Q: What does PBEsol give for Ti4GeN2 in Cmcm (+3% strain applied along the [100] axis)?
A: The electronic density of states near the Fermi level (within about 0.4 eV) is 0.469 states/eV per atom.

Task: estimate the r2SCAN result for Cu3Zn4 in I4/mmm (under uniaxial strain of +3% in the [110] direction, other dimensions fixed).
Answer: electronic density of states near the Fermi level (within about 0.2 eV) 0.219 states/eV per atom, strain energy per atom 7.904 meV per atom and tension-positive uniaxial stress 6.321 GPa

Task: estimate the DD-r2SCANH result for Zr2SOH2Br2 in Pm (applied [100]–[010] shear of +2.4%).
Answer: calculated bandgap 3.63 eV

Q: What does G0W0+BSE give for Ruddlesden–Popper Cd2K3F7?
A: The binding energy of the lowest zero-momentum exciton is 1.420 eV, the excitation energy of the lowest-lying bright excitonic state is 6.992 eV, the strong optical absorption onset E_onset at 10 μm⁻¹ is 6.876 eV, the optical reflectivity at a wavelength of 589 nm is 3.519 %, the index of refraction at 589 nm is 1.462 and the index of refraction at 193 nm is 1.735.

Task: estimate the r2SCAN result for Ge2Te5 in C2/m.
Answer: average Ge-site bond length (3 nearest neighbors) 2.742 Å

Q: What does PET-OMat-S (machine-learned potential) give for In3Au2P5 in P4/mmm (remark: without LO-TO splitting)?
A: The highest phonon wavenumber at q = 0 (without LO–TO splitting) is 449 cm^-1.

Q: What does PBEsol give for VNb2ZrN4 in P2/m (ferromagnetic (001) sheets with alternating magnetization)?
A: The electronic density of states near the Fermi level (within about 0.4 eV) is 0.563 states/eV per atom and the highest spin moment of any atom is 0.001 μ_B.

Q: What does HSE06 give for CaRbClBr2 in Cmcm?
A: The calculated bandgap is 6.06 eV.

Q: What does LAK give for infinite-layer CuSrO2 (ε_biax = -3.6% in the (100) plane)?
A: The electronic density of states near the Fermi level (within about 0.2 eV) is 0.176 states/eV per atom and the mean carrier speed at the Fermi energy is 6.788 10⁵ m/s.

Q: What does optB88-vdW give for PtSn2S6 in C2/m (under an applied pressure of 6 GPa)?
A: The reciprocal of the direction-averaged inverse hole effective mass is 0.499 mₑ.

Q: What does TM give for AgCo3Ru in R3m?
A: The net spin moment is 1.16 μB per atom.

Q: What does MACE-MPA-0 (machine-learned potential) give for TiHfSi4C6 in Cm (remark: without LO-TO splitting)?
A: The highest phonon wavenumber at q = 0 (without LO–TO splitting) is 616 cm^-1.